Simulation summary

Task: estimate the PET-MAD-S 1.6 (machine-learned potential) result for Na2CaHfTe4 in P2/m, no. 10 (at 8 GPa).
Answer: lowest q = 0 optical phonon frequency ν_opt (minus sign if imaginary) 44.15 cm-1